Cl⁻ + ZrOCl⁺ ion-pair channel of gas-phase ZrOCl<sub>2</sub> under electron impact / ωB97M-V//ωB97X-D3(BJ) (remark: not checked against measurements) / reaction threshold energy from thermochemistry at 0 K: 8.67 eV
uncovered Mo(110) vs. NH<sub>2</sub>/NH-terminated amorphous Si<sub>3</sub>N<sub>4</sub> (4.3 and 4.3 per nm² respectively), initial uptake of bis(tert-butylimido)bis(dimethylamido)molybdenum after the inhibitor acetylacetone (enol) (100 Pa; a full layer wherever it stays), precursor at 10 Pa / transition-state theory on optB88-vdW//r2SCAN+rVV10 (no better than guessing on published processes) (remark: r2SCAN+rVV10 missed its lab check on sticking probabilities; first steps on ideal surfaces, not a film's selectivity; one patch of a glass that a learned potential made; the limits are for a further step that takes 1 s or no time; the slab has a lower form; this approach missed its lab check on selectivity; uptake on Mo(110) may be too low) / lower bound on the orders of magnitude by which uptake is faster on Mo(110) than on Si<sub>3</sub>N<sub>4</sub> at 150 °C: 10.2 / lower bound on the orders of magnitude by which uptake is faster on Mo(110) than on Si<sub>3</sub>N<sub>4</sub> at 250 °C: 8.0 / lower bound on the orders of magnitude by which uptake is faster on Mo(110) than on Si<sub>3</sub>N<sub>4</sub> at 350 °C: 6.5 / upper bound on log10 of the uptake-rate ratio, Mo(110) to Si<sub>3</sub>N<sub>4</sub>, at 150 °C: 32.1 / upper bound on log10 of the uptake-rate ratio, Mo(110) to Si<sub>3</sub>N<sub>4</sub>, at 250 °C: 25.8 / upper bound on log10 of the uptake-rate ratio, Mo(110) to Si<sub>3</sub>N<sub>4</sub>, at 350 °C: 21.4
hafnia (HfO<sub>2</sub>) in Pca2<sub>1</sub>, Vac<sub>O</sub>–N<sub>O</sub> pair, charge 0, spin 1/2, on the O site with 3 Hf at a mean 2.10 Å and the O site with 4 Hf at a mean 2.18 Å, about C1 symmetry, nucleus: Hf with 6 O at 2.10 to 2.21 Å, with the most spin / HSE06 hybrid DFT (remark: hardly checked against measurements for such a metal; the electron may be partly the host's own; the orbital term is left out, and may be large; the isotropic part lacks core polarization) / ¹⁷⁷Hf isotropic hyperfine parameter a<sub>iso</sub>: 239 MHz / ¹⁷⁷Hf dipolar HFC A<sub>dip</sub> (A∥ = A<sub>iso</sub> + 2A_dip): 15.0 MHz
MoO<sub>2</sub>Cl<sub>2</sub>(a) → MoOCl<sub>2</sub>(a) + O(a) on the Mo(110) surface with a preadsorbed chlorine density of 5.3 atoms/nm², 1.12 nm² cell / r2SCAN+rVV10//rev-vdW-DF2 (remark: the same calculation in rev-vdW-DF2 missed its lab check on clean surfaces' barriers; the layer rearranges into a higher form than its reference, and a lower one may exist; an adsorbed state may be short-lived; it may split as it lands) / activation energy (E<sub>a</sub>) relative to the adsorbed reactant state: 0.22 eV
bare Co(0001) slab, reaction hexyne → C6H9* + H* (by C-H scission; hexyne = 3-hexyne), 0.84 nm² cell / optB88-vdW//r2SCAN+rVV10 (remark: r2SCAN+rVV10 missed its lab check on barriers) / E<sub>a</sub> from the adsorbed state: 0.62 eV / saddle-point energy relative to the isolated reactants: -2.20 eV
wurtzite BeO with Zn on 41.7% of the cation sites, stress-free, one quasi-random Be28Zn20O48 cell / HSE06 hybrid DFT (remark: not checked against measurements) / ε<sub>⊥</sub>(0) relative to c at fixed strain: 11.58 / ε<sub>∥</sub>(0) for E ∥ c at fixed strain: 9.77 / ε∞ (E ⊥ c): 3.29 / high-frequency dielectric constant parallel to the c axis: 3.36
pristine (100) surface of TiN, reaction C6H6N* + H2 → aniline + H* at a full inhibitor layer of aniline (bound by aniline → C6H6N* + ½ H2; 4.5 per nm²), 1.78 nm² cell / r2SCAN+rVV10 / transition-state Bader charge of the reacting Ti atom: 1.96 e / transition-state Bader charge of the reacting N atom: -1.24 e
tungsten disilicide (WSi<sub>2</sub>) in I4/mmm, randomly distributed P_Si substitutional defects, 12.2 per 100 lattice sites, or 18% of the Si sites / DFT (PBEsol) / typical d<sub>NN</sub>(P–P): 2.69 Å / typical nearest-neighbor distance from P to W: 2.56 Å / typical nearest-neighbor distance from P to Si: 2.61 Å / typical d<sub>NN</sub>(W–W): 3.16 Å / typical nearest-neighbor distance from W to Si: 2.59 Å / typical d<sub>NN</sub>(Si–Si): 2.59 Å